Computed values

The N-C pair (N_O–C_O) in monoclinic zirconia (charge +2, spin 1/2, on the O site with 3 Zr at a mean 2.09 Å and the O site with 3 Zr at a mean 2.09 Å, about C1 symmetry, nucleus: Zr with 5 O at 2.06 to 2.18 Å, 1 N at 2.28 Å and 1 C at 2.29 Å, 2.29 Å from the atom with the most spin) was studied in PBEsol on HSE06 geometries (remark: hardly checked against measurements for such a metal; the orbital term is left out, and may be large; the isotropic part lacks core polarization), where its ⁹¹Zr dipolar hyperfine term T (A∥ = a_iso + 2T) equals -15.6 MHz.
The W-Al pair (W_Hf–Al_Zr) in ordered Hf0.5Zr0.5O2 [#7] (polar orthorhombic phase, Hf and Zr in alternate (001) planes, charge -2, spin 3/2, about C1 symmetry, nucleus: Zr with 7 O at 2.05 to 2.24 Å, 3.42 Å from the atom with the most spin) was studied in DD-PBE0 on HSE06 geometries (remark: hardly checked against measurements for such a metal; the isotropic part lacks core polarization), where its ⁹¹Zr dipolar hyperfine term T (A∥ = a_iso + 2T) equals 0.29 MHz.